Computed values

| Compound | Space group | Theory | Result |
|---|---|---|---|
| La2YZnTe5 | Cmc2_1, No. 36 | r²SCAN+rVV10 | nearest neighbours (Zn–Te) 2.58 Å; nearest neighbours (Y–Te) 3.05 Å; nearest neighbours (La–Te) 3.26 Å |
| La2Ag | P4/mmm, No. 123 | DFT (r2SCAN) | nearest neighbours (La–Ag) 3.28 Å; nearest neighbours (La–La) 3.74 Å |
| La2Pt6Ga | C2/m, No. 12 | DFT (r2SCAN) | nearest neighbours (Pt–Ga) 2.52 Å; nearest neighbours (La–Pt) 2.99 Å |
| Hf6IrSe2 | P-62m, No. 189 | DFT (r2SCAN) | nearest neighbours (Hf–Ir) 2.62 Å; nearest neighbours (Hf–Se) 2.84 Å |
| LaAcCr2O8 | I-4m2, No. 119 | r²SCAN+U | nearest neighbours (Cr–O) 1.70 Å; nearest neighbours (La–O) 2.51 Å; nearest neighbours (Ac–O) 2.54 Å |
| Nb2SiTe4 | P-1, No. 2 | r²SCAN+rVV10 | nearest neighbours (Si–Te) 2.71 Å; nearest neighbours (Nb–Si) 2.76 Å |
| Ta5W4Rh | P4/mmm, No. 123 | DFT (r2SCAN) | nearest neighbours (Ta–W) 2.76 Å; nearest neighbours (Ta–Rh) 2.78 Å |
| La2Rh3IrGe4 | P-4m2 | DFT (r2SCAN) | nearest neighbours (Rh–Ge) 2.46 Å; nearest neighbours (Ir–Ge) 2.47 Å; nearest neighbours (La–Ge) 3.25 Å |
| Ti2CuZn3 | Pmm2 | DFT (r2SCAN) | nearest neighbours (Cu–Zn) 2.41 Å; nearest neighbours (Zn–Zn) 2.43 Å; nearest neighbours (Ti–Zn) 2.75 Å; nearest neighbours (Ti–Cu) 2.76 Å |
| ScPdAs | P63mc | DFT (r2SCAN) | nearest neighbours (Pd–As) 2.56 Å; nearest neighbours (Sc–Pd) 2.76 Å |
| Ba2MgSi2O7 | P-421m | DFT (r2SCAN) | nearest neighbours (Si–O) 1.61 Å; nearest neighbours (Mg–O) 1.97 Å; nearest neighbours (Ba–O) 2.66 Å |
| Hg11Ga4As4Br16 | C2/m, No. 12 | r²SCAN+rVV10 | nearest neighbours (Ga–Br) 2.30 Å; nearest neighbours (Hg–As) 2.47 Å; nearest neighbours (Hg–Hg) 2.59 Å |
| YbV4O8 | P21/c | r²SCAN+U | nearest neighbours (V–O) 1.91 Å; nearest neighbours (Yb–O) 2.29 Å |
| Tl2UO2Cl4 | C2/m, No. 12 | r²SCAN+rVV10 | nearest neighbours (U–O) 1.78 Å; nearest neighbours (U–Cl) 2.67 Å; nearest neighbours (Tl–O) 3.05 Å |
| Yb3Pd | Pnma, No. 62 | DFT (r2SCAN) | nearest neighbours (Yb–Pd) 2.85 Å |
| Bi2MnCl8 | C2/m, No. 12 | r²SCAN+U+rVV10 | nearest neighbours (Mn–Cl) 2.52 Å; nearest neighbours (Bi–Cl) 2.69 Å |
| Ba2YMgTe5 | Cmc21 | r²SCAN+rVV10 | nearest neighbours (Mg–Te) 2.72 Å; nearest neighbours (Y–Te) 3.01 Å; nearest neighbours (Ba–Te) 3.43 Å |
| ScZrRuZn | F-43m, No. 216 | DFT (r2SCAN) | nearest neighbours (Sc–Ru) 2.84 Å; nearest neighbours (Sc–Zn) 2.84 Å; nearest neighbours (Zr–Ru) 2.84 Å |
| CsCl-type CsAu | Pm-3m | DFT (r2SCAN) | nearest neighbours (Cs–Au) 3.70 Å |
| Sc5CoGa2 | Pbam | DFT (r2SCAN) | nearest neighbours (Sc–Co) 2.61 Å; nearest neighbours (Sc–Ga) 2.81 Å |
| Cs4Rb2ZnFeO5 | Cm, No. 8 | r²SCAN+U | nearest neighbours (Fe–O) 1.87 Å; nearest neighbours (Zn–O) 1.88 Å; nearest neighbours (Rb–O) 2.75 Å; nearest neighbours (Cs–O) 2.95 Å |
| MgZr3Co4 | R-3m, No. 166 | DFT (r2SCAN) | nearest neighbours (Zr–Co) 2.66 Å; nearest neighbours (Mg–Co) 2.76 Å |
| Ac2Ga2S | R-3m, No. 166 | r²SCAN+rVV10 | nearest neighbours (Ga–Ga) 2.54 Å; nearest neighbours (Ac–S) 3.10 Å |
| CsPrS2 | P63/mmc | r²SCAN+rVV10 | nearest neighbours (Pr–S) 2.89 Å; nearest neighbours (Cs–S) 3.49 Å |
| NiSe | P-3m1 | r²SCAN+rVV10 | nearest neighbours (Ni–Se) 2.30 Å |
| Ti3VW | P-1 | DFT (r2SCAN) | nearest neighbours (V–W) 2.61 Å; nearest neighbours (Ti–V) 2.66 Å; nearest neighbours (Ti–W) 2.69 Å |
| Nb6MnCu | I4/mmm, No. 139 | DFT (r2SCAN) | nearest neighbours (Nb–Cu) 2.78 Å; nearest neighbours (Nb–Mn) 2.78 Å; nearest neighbours (Nb–Nb) 2.80 Å |
| Na6VBr6Cl2 | Fm-3m | r²SCAN+U+rVV10 | nearest neighbours (V–Br) 2.68 Å; nearest neighbours (Na–Cl) 2.88 Å |
| MgHgSe2 | P3m1, No. 156 | r²SCAN+rVV10 | nearest neighbours (Hg–Se) 2.53 Å; nearest neighbours (Mg–Se) 2.60 Å |
| Ba5SrPd | Immm, No. 71 | DFT (r2SCAN) | nearest neighbours (Ba–Pd) 3.07 Å; nearest neighbours (Ba–Sr) 4.41 Å |
| GdAl | Cmcm | DFT (r2SCAN) | nearest neighbours (Al–Al) 2.69 Å; nearest neighbours (Gd–Al) 3.09 Å |
| ScZr2Cu3 | P4/mmm, No. 123 | DFT (r2SCAN) | nearest neighbours (Sc–Cu) 2.81 Å; nearest neighbours (Zr–Cu) 2.82 Å |